DFT results

beta-silicon nitride (space group P63/m, hexagonal), O interstitial (O_i), charge +1, C1 symmetry, local vibrational mode: the only one, mainly a stretch of N-O by DFT (r2SCAN) → harmonic ¹⁶O → ¹⁸O isotope shift for the defect O atom -40.2 cm⁻¹, isotopic shift in harmonic frequency on replacing ¹⁴N with ¹⁵N at a site 1.32 Å from the defect's O -17.1 cm⁻¹